Simulation summary

CeMo2CSi2 (space group P4/mmm), neutral Si vacancy, 24-atom cell by r²SCAN => near-Fermi-level density of states (DOS, window half-width ≈ 0.4 eV) 1.067 states/eV per atom
chalcopyrite silver gallium sulfide (space group I-42d), Y_Ag, 1 in 16 by rMS-RPBEl (remark: doubtful: it includes the strain energy of another functional's geometry) => substitutional energy -0.71 eV
Mg2Zn3Se2Te3 (space group R3m) by HSE => calculated min. direct gap 1.607 eV
Cs2GeAs2 (space group Ibam), Te_As, 1 in 12 by r²SCAN => substitutional energy -0.11 eV
SrPt4Sb4P2 (space group Cc) by PET-OMat-S (machine-learned potential) => S-wave velocity of the polycrystalline material 2.042 km s⁻¹, θ_D from the mean sound velocity 241.5 K
CsYbS2 (space group R-3m), (11-20) surface, 7.9 Å film by PET-OMat-S (machine-learned potential) => surface formation energy 0.41 J/m^2
scandium monosulfide (ScS) (space group P6_3/mmc), W_Sc, 1 in 16 by optB88-vdW => near-Fermi-level density of states (DOS, window half-width ≈ 0.4 eV) 0.500 states/eV per atom
Ti2CdAu (space group P2_1/m) by BEEF-vdW (remark: doubtful: it includes the strain energy of another functional's geometry) => formation enthalpy -0.15 eV atom⁻¹
MgY2 (space group Cmcm), (001) surface, 13.5 Å film by SG4 => near-Fermi-level density of states (DOS, window half-width ≈ 0.2 eV) 1.396 states/eV per atom
Ba2V3O9 (space group P2_1), Cl_O (site 9 of 9), 1 in 18 by GGA-PBEsol => total magnetization of the cell 3 μ_B, highest spin moment of any atom 1.160 μ_B
ZrGeSiN4 (space group I2_12_12_1) by DD-r2SCANH => calculated largest energy gap near the Fermi level 4.088 eV, calculated occupied-unoccupied gap 4.088 eV
Ti4RuAlN2 (space group P-6m2), Sn_Ru, 1 in 4 by HSE => near-Fermi-level density of states (DOS, window half-width ≈ 0.4 eV) 0.352 states/eV per atom